Relaxed structures from a DFT study of the reaction WF6 → WF5* + F* (dissociative adsorption) on bare InP(110)

They can include metastable forms and reference structures, such as a clean host or a free molecule. Learned potentials proposed many of the starting structures, and made any amorphous part.

A slab (F6In30P30W), relaxed in r2SCAN+rVV10 with the first 24 atoms held:
67
Lattice="12.4857 0 0 0 11.7716 0 0 0 25" pbc="T T F"
P 2.082 1.655 6
P 6.243 1.657 6.001
P 10.404 1.655 6
P 2.081 7.543 6.002
P 6.243 7.545 6.001
P 10.405 7.543 6.002
In 0 0.414 6.651
In 4.163 0.413 6.651
In 8.323 0.413 6.651
In 0 6.3 6.651
In 4.162 6.301 6.651
In 8.323 6.301 6.651
In 2.083 2.927 8.23
In 6.243 2.928 8.231
In 10.403 2.927 8.23
In 2.08 8.813 8.234
In 6.243 8.815 8.232
In 10.406 8.813 8.234
P 0 4.403 8.308
P 4.162 4.407 8.311
P 8.323 4.407 8.311
P 0 10.293 8.313
P 4.161 10.292 8.313
P 8.325 10.292 8.313
In 4.169 0.045 10.37
In 8.324 0.018 10.395
In 12.478 0.045 10.37
P 2.081 1.535 10.398
P 6.25 1.529 10.399
P 10.397 1.529 10.399
In 4.179 5.878 10.4
In 8.324 5.858 10.413
In 12.469 5.874 10.397
P 2.08 7.352 10.365
P 6.254 7.377 10.389
P 10.395 7.375 10.389
In 2.081 8.894 12.403
P 4.179 10.308 12.405
P 12.468 10.308 12.404
P 0.001 4.405 12.498
P 4.161 4.406 12.499
P 8.324 4.365 12.506
In 6.245 8.822 12.522
In 10.402 8.822 12.522
P 8.324 10.297 12.469
In 2.081 2.899 12.602
In 6.226 2.879 12.61
In 10.421 2.879 12.61
In 8.323 6.295 14.117
In 0.054 0.271 14.239
In 4.108 0.27 14.239
In 8.324 0.389 14.179
In 4.291 6.293 14.153
In 12.356 6.292 14.152
P 2.08 7.471 14.555
P 2.081 1.637 14.803
P 6.208 1.572 14.817
P 10.44 1.573 14.817
P 6.291 7.602 14.799
P 10.357 7.601 14.798
F 0.774 9.956 15.514
F 3.392 9.954 15.513
W 2.082 9.136 16.691
F 0.619 8.022 16.939
F 3.544 8.018 16.936
F 2.084 10.91 17.251
F 2.085 8.932 18.536

A slab (F6In30P30W), relaxed in r2SCAN+rVV10 with the first 24 atoms held:
67
Lattice="12.4857 0 0 0 11.7716 0 0 0 25" pbc="T T F"
P 2.082 1.655 6
P 6.243 1.657 6.001
P 10.404 1.655 6
P 2.081 7.543 6.002
P 6.243 7.545 6.001
P 10.405 7.543 6.002
In 0 0.414 6.651
In 4.163 0.413 6.651
In 8.323 0.413 6.651
In 0 6.3 6.651
In 4.162 6.301 6.651
In 8.323 6.301 6.651
In 2.083 2.927 8.23
In 6.243 2.928 8.231
In 10.403 2.927 8.23
In 2.08 8.813 8.234
In 6.243 8.815 8.232
In 10.406 8.813 8.234
P 0 4.403 8.308
P 4.162 4.407 8.311
P 8.323 4.407 8.311
P 0 10.293 8.313
P 4.161 10.292 8.313
P 8.325 10.292 8.313
In 4.172 0.045 10.369
In 8.324 0.013 10.397
In 12.476 0.046 10.369
P 2.081 1.533 10.4
P 6.253 1.529 10.397
P 10.394 1.528 10.397
In 4.175 5.878 10.4
In 8.323 5.861 10.413
In 12.471 5.874 10.397
P 2.079 7.355 10.363
P 6.252 7.377 10.389
P 10.395 7.375 10.391
In 2.081 8.894 12.404
P 4.181 10.307 12.402
P 12.466 10.307 12.403
P 4.161 4.4 12.497
P 8.322 4.377 12.51
P 12.483 4.398 12.495
In 6.243 8.817 12.527
In 10.404 8.816 12.528
P 8.324 10.291 12.473
In 2.08 2.898 12.605
In 6.231 2.883 12.605
In 10.412 2.882 12.604
In 8.325 6.3 14.135
In 0.038 0.285 14.22
In 4.118 0.282 14.222
In 8.321 0.388 14.177
In 4.287 6.278 14.161
In 12.362 6.276 14.159
P 2.081 7.465 14.536
P 2.079 1.623 14.806
P 6.211 1.582 14.814
P 10.431 1.582 14.813
P 6.28 7.6 14.807
P 10.37 7.599 14.807
F 0.86 9.945 15.492
F 3.29 9.948 15.492
W 2.075 9.08 16.712
F 0.881 7.704 17.111
F 3.296 7.729 17.111
F 0.892 9.954 17.847
F 3.237 9.982 17.847

A slab (F6In30P30W), relaxed in r2SCAN+rVV10 with the first 24 atoms held:
67
Lattice="12.4857 0 0 0 11.7716 0 0 0 25" pbc="T T F"
P 2.082 1.655 6
P 6.243 1.657 6.001
P 10.404 1.655 6
P 2.081 7.543 6.002
P 6.243 7.545 6.001
P 10.405 7.543 6.002
In 0 0.414 6.651
In 4.163 0.413 6.651
In 8.323 0.413 6.651
In 0 6.3 6.651
In 4.162 6.301 6.651
In 8.323 6.301 6.651
In 2.083 2.927 8.23
In 6.243 2.928 8.231
In 10.403 2.927 8.23
In 2.08 8.813 8.234
In 6.243 8.815 8.232
In 10.406 8.813 8.234
P 0 4.403 8.308
P 4.162 4.407 8.311
P 8.323 4.407 8.311
P 0 10.293 8.313
P 4.161 10.292 8.313
P 8.325 10.292 8.313
In 4.169 0.045 10.369
In 8.324 0.018 10.395
In 12.478 0.045 10.37
P 2.081 1.535 10.399
P 6.25 1.529 10.399
P 10.397 1.53 10.399
In 4.178 5.878 10.4
In 8.323 5.858 10.413
In 12.469 5.874 10.397
P 2.08 7.352 10.365
P 6.254 7.377 10.389
P 10.394 7.375 10.389
In 2.08 8.893 12.402
P 4.178 10.307 12.403
P 12.468 10.307 12.405
P 0.001 4.406 12.499
P 4.161 4.405 12.499
P 8.323 4.365 12.506
In 6.245 8.822 12.523
In 10.402 8.822 12.521
P 8.323 10.296 12.469
In 2.08 2.899 12.603
In 6.225 2.878 12.61
In 10.421 2.88 12.611
In 8.321 6.295 14.117
In 0.053 0.272 14.237
In 4.107 0.268 14.239
In 8.323 0.389 14.178
In 4.29 6.293 14.153
In 12.356 6.293 14.154
P 2.08 7.472 14.554
P 2.081 1.636 14.803
P 6.207 1.571 14.817
P 10.439 1.573 14.817
P 6.288 7.602 14.8
P 10.355 7.602 14.797
F 3.399 9.945 15.508
F 0.776 9.96 15.524
W 2.089 9.139 16.692
F 0.627 8.021 16.943
F 3.544 8.014 16.94
F 2.109 10.914 17.246
F 2.089 8.942 18.538

A slab (F6In30P30W), relaxed in r2SCAN+rVV10 with the first 24 atoms held:
67
Lattice="12.4857 0 0 0 11.7716 0 0 0 25" pbc="T T F"
P 2.082 1.655 6
P 6.243 1.657 6.001
P 10.404 1.655 6
P 2.081 7.544 6.002
P 6.243 7.545 6.001
P 10.405 7.544 6.002
In 0 0.414 6.65
In 4.163 0.413 6.651
In 8.323 0.413 6.651
In 0 6.3 6.651
In 4.162 6.301 6.651
In 8.323 6.301 6.651
In 2.083 2.927 8.23
In 6.243 2.928 8.231
In 10.403 2.927 8.23
In 2.08 8.813 8.234
In 6.243 8.815 8.232
In 10.406 8.813 8.234
P 0 4.403 8.308
P 4.162 4.407 8.311
P 8.323 4.407 8.311
P 0 10.294 8.313
P 4.161 10.292 8.313
P 8.325 10.292 8.313
In 4.172 0.044 10.37
In 8.323 0.012 10.397
In 12.477 0.045 10.37
P 2.082 1.532 10.4
P 6.254 1.528 10.397
P 10.395 1.528 10.396
In 4.176 5.878 10.401
In 8.323 5.861 10.413
In 12.472 5.875 10.398
P 2.08 7.355 10.363
P 6.252 7.378 10.391
P 10.396 7.375 10.39
In 2.081 8.896 12.404
P 4.182 10.307 12.405
P 12.466 10.308 12.405
P 0 4.398 12.496
P 4.163 4.4 12.497
P 8.324 4.375 12.508
In 6.244 8.816 12.53
In 10.404 8.816 12.527
P 8.324 10.291 12.474
In 2.082 2.897 12.604
In 6.232 2.883 12.603
In 10.415 2.882 12.602
In 8.324 6.297 14.134
In 0.04 0.287 14.222
In 4.122 0.285 14.222
In 8.324 0.389 14.177
In 4.285 6.278 14.162
In 12.363 6.277 14.16
P 2.081 7.466 14.535
P 2.082 1.624 14.808
P 6.214 1.584 14.813
P 10.434 1.585 14.813
P 6.281 7.598 14.808
P 10.369 7.598 14.806
F 0.869 9.946 15.505
F 3.299 9.943 15.502
W 2.083 9.073 16.718
F 0.874 7.707 17.109
F 3.291 7.707 17.108
F 0.912 9.953 17.861
F 3.256 9.954 17.857

A slab (F6In30P30W), relaxed in r2SCAN+rVV10 with the first 24 atoms held:
67
Lattice="12.4857 0 0 0 11.7716 0 0 0 25" pbc="T T F"
P 2.082 1.655 6
P 6.243 1.657 6.001
P 10.404 1.655 6
P 2.081 7.543 6.002
P 6.243 7.545 6.001
P 10.405 7.543 6.002
In 0 0.414 6.651
In 4.163 0.413 6.651
In 8.323 0.413 6.651
In 0 6.3 6.651
In 4.162 6.301 6.651
In 8.323 6.301 6.651
In 2.083 2.927 8.23
In 6.243 2.928 8.231
In 10.403 2.927 8.23
In 2.08 8.813 8.234
In 6.243 8.815 8.232
In 10.406 8.813 8.234
P 0 4.403 8.308
P 4.162 4.407 8.311
P 8.323 4.407 8.311
P 0 10.293 8.313
P 4.161 10.292 8.313
P 8.325 10.292 8.313
P 2.086 7.338 10.345
In 4.171 0.045 10.374
In 8.32 0.006 10.401
In 12.478 0.054 10.366
P 2.082 1.536 10.408
P 6.255 1.527 10.398
P 10.39 1.529 10.399
In 4.195 5.87 10.411
In 8.319 5.858 10.418
In 12.466 5.875 10.393
P 6.254 7.379 10.385
P 10.393 7.373 10.39
In 2.087 8.944 12.304
P 4.193 10.317 12.432
P 12.453 10.31 12.405
P 0.017 4.375 12.478
P 4.168 4.424 12.486
P 8.322 4.389 12.523
In 10.384 8.827 12.516
P 8.294 10.277 12.47
In 2.13 2.896 12.627
In 6.22 2.894 12.601
In 10.403 2.88 12.61
In 6.22 8.766 12.553
In 12.274 6.245 14.107
In 0.046 0.296 14.222
In 4.125 0.325 14.24
In 8.315 0.382 14.163
In 8.288 6.307 14.164
P 2.059 7.464 14.45
In 4.362 5.99 14.479
P 2.073 1.634 14.831
P 6.227 1.602 14.816
P 10.427 1.574 14.808
P 6.252 7.604 14.828
P 10.354 7.617 14.809
F 0.702 10.015 15.567
F 3.36 10.012 15.609
F 3.74 4.912 16.009
W 2.03 8.883 16.37
F 0.703 7.938 17.217
F 3.35 7.988 17.269
F 1.944 10.19 17.724

A slab (F6In30P30W), relaxed in r2SCAN+rVV10 with the first 24 atoms held:
67
Lattice="12.4857 0 0 0 11.7716 0 0 0 25" pbc="T T F"
P 2.082 1.655 6
P 6.243 1.657 6.001
P 10.404 1.655 6
P 2.081 7.544 6.002
P 6.243 7.545 6.001
P 10.405 7.544 6.002
In 0 0.414 6.65
In 4.163 0.413 6.651
In 8.323 0.413 6.651
In 0 6.3 6.651
In 4.162 6.301 6.651
In 8.323 6.301 6.651
In 2.083 2.927 8.23
In 6.243 2.928 8.231
In 10.403 2.927 8.23
In 2.08 8.813 8.234
In 6.243 8.815 8.232
In 10.406 8.813 8.234
P 0 4.403 8.308
P 4.162 4.407 8.311
P 8.323 4.407 8.311
P 0 10.294 8.313
P 4.161 10.292 8.313
P 8.325 10.292 8.313
P 2.086 7.338 10.345
In 4.171 0.045 10.374
In 8.319 0.006 10.401
In 12.478 0.055 10.365
P 2.082 1.536 10.408
P 6.255 1.527 10.398
P 10.39 1.529 10.399
In 4.194 5.869 10.411
In 8.319 5.858 10.418
In 12.466 5.875 10.393
P 6.254 7.379 10.385
P 10.393 7.373 10.39
In 2.087 8.943 12.305
P 4.192 10.317 12.432
P 12.453 10.309 12.403
P 0.017 4.375 12.479
P 4.167 4.425 12.487
P 8.322 4.389 12.523
In 10.383 8.827 12.514
P 8.294 10.277 12.469
In 2.13 2.895 12.628
In 6.219 2.894 12.601
In 10.403 2.88 12.611
In 6.22 8.766 12.552
In 12.273 6.245 14.107
In 0.047 0.292 14.223
In 4.126 0.326 14.24
In 8.315 0.383 14.163
In 8.287 6.307 14.163
In 4.364 5.99 14.48
P 2.057 7.465 14.451
P 2.073 1.632 14.832
P 6.228 1.602 14.816
P 10.428 1.572 14.808
P 6.252 7.606 14.828
P 10.353 7.619 14.809
F 0.697 10.012 15.56
F 3.36 10.008 15.609
F 3.742 4.915 16.012
W 2.025 8.886 16.372
F 0.698 7.944 17.221
F 3.339 7.992 17.28
F 1.936 10.208 17.71
